Calculated properties

AgScSe2 (space group P3m1, trigonal), temperature: 300 / Boltzmann equation in r2SCAN / average phonon broadening relative to mode frequency at room temperature from the BTE with the r2SCAN functional: 27.10 %
Ag3AsS4 (space group Pmn21, orthorhombic) / Boltzmann equation in r2SCAN / average phonon broadening relative to mode frequency at room temperature from the BTE with the r2SCAN functional: 13.43 %
MgSi16O32 (space group P2/m, monoclinic) / Boltzmann equation in r2SCAN / average phonon broadening relative to mode frequency at room temperature from the BTE with the r2SCAN functional: 8.44 %
Sb2TeSe2 (space group R-3m, rhombohedral) / Boltzmann equation in r2SCAN+rVV10 / average phonon broadening relative to mode frequency at room temperature from the BTE with the r2SCAN functional: 26.06 %
Li2Se2 (space group P63/mmc, hexagonal), temperature: 300 / Boltzmann equation in r2SCAN / average phonon broadening relative to mode frequency at room temperature from the BTE with the r2SCAN functional: 18.29 %
CsBi5S8 (space group C2/m, monoclinic) / Boltzmann equation in r2SCAN+rVV10 / average phonon broadening relative to mode frequency at room temperature from the BTE with the r2SCAN functional: 8.59 %
Ba3GaO5 (space group I4/mcm, tetragonal) / Boltzmann equation in r2SCAN / average phonon broadening relative to mode frequency at room temperature from the BTE with the r2SCAN functional: 10.47 %
Ca3Ga2N4 (space group I41/acd, tetragonal), temperature: 300, grain: 20 / Boltzmann equation in r2SCAN / average phonon broadening relative to mode frequency at room temperature from the BTE with the r2SCAN functional: 19.29 %